r²SCAN gives the point defect V_Cr^0 (site 2 of 2) in Cr3 Mn3 O8 (C2/m, No. 12) (28-atom cell, from the pure elements) (remark: not the ground state) a formation energy of 4.86 eV.

PBEsol predicts that the point defect Cl_As^0 (site 1 of 2) in As2 Ba4 Cl1 I1 (P2/m, No. 10) (32-atom cell, from the pure elements) has a formation energy of -1.20 eV.

SCAN+rVV10 predicts that a neutral O vacancy (site 4 of 4) in TaNbO4 (I41) (24-atom cell, from the pure elements) (remark: doubtful: it includes the strain energy of another functional's geometry) has a formation energy of 6.52 eV.

r²SCAN predicts that the point defect Mg_Ni^0 in Al8 Mg1 Ni4 (C2/m, No. 12) (26-atom cell, from the pure elements) has a formation energy of 2.63 eV.

PBEsol gives a neutral Pd-on-Cu antisite (site 2 of 2) in YPd6Cu6 (C2/m) (26-atom cell, from the pure elements) a formation energy of 0.18 eV.

HSE06 gives the point defect v_Ga^0 (10-fold site) in Ga3 V5 (Fmmm, No. 69) (32-atom cell, V-rich) (remark: doubtful: it includes the strain energy of another functional's geometry) a formation energy of 3.04 eV.

HSE06 gives the point defect V_Ba^0 (next to 2 Se and 4 Te) in Ba4 Se1 Te3 (Cmmm, No. 65) (32-atom cell, from the pure elements) (remark: doubtful: it includes the strain energy of another functional's geometry) a formation energy of 6.97 eV.

HSE06 gives a neutral Se-on-S antisite in SnSSe (C2) (36-atom cell, from the pure elements) (remark: doubtful: it includes the strain energy of another functional's geometry) a formation energy of 0.06 eV.

r²SCAN predicts that the point defect V_Te^0 (8-fold site) in Sr1 Te2 (Pnma, No. 62) (24-atom cell, Sr-rich) (remark: doubtful: the cells may differ in a second way, such as a distortion that only some of them made, so their differences needn't come from the stated change) has a formation energy of -1.23 eV.

PET-OMAD-S (machine-learned potential) gives a neutral Si-on-Ge antisite in SiGe (P4122) (64-atom cell, Si-rich) a formation energy of 0.01 eV.

MACE-MPA-0 (machine-learned potential) predicts that a neutral Li-on-Pt antisite in Li2PtAl (F-43m) (64-atom cell, from the pure elements) has a formation energy of 2.58 eV.

PBEsol gives the point defect Li_i^0 in Cu1 Li2 Ni1 O4 (P2/m, No. 10) (32-atom cell, from the pure elements) a formation energy of -1.66 eV.

r2SCAN+D3(BJ)+SOC predicts that the point defect Rh_Cu^0 (4-fold site) in Cu3 Rh3 S8 (R-3m, No. 166) (28-atom cell, from the pure elements) (remark: doubtful: it includes the strain energy of another functional's geometry) has a formation energy of -0.25 eV.

PBEsol+D3(BJ) predicts that the point defect V_S^0 (6-fold site) in Ag1 Ba1 La1 S3 (P21/m, No. 11) (24-atom cell, from the pure elements) (remark: doubtful: it includes the strain energy of another functional's geometry) has a formation energy of 4.17 eV.

LDA gives a neutral Cl-on-Br antisite (site 1 of 2) in InClBr2 (C2) (32-atom cell, from the pure elements) a formation energy of -0.16 eV.

rev-vdW-DF2 gives the point defect V_Pb^0 in Pb3 Te1 Zr5 (P63/mcm, No. 193) (36-atom cell, from the pure elements) (remark: doubtful: it includes the strain energy of another functional's geometry) a formation energy of 3.13 eV.